{"formula": "hexagonal CoAl6Si2", "sg": "No. 189", "xc": "linear response in r2SCAN", "electron-phonon mass enhancement parameter λ": 0.29}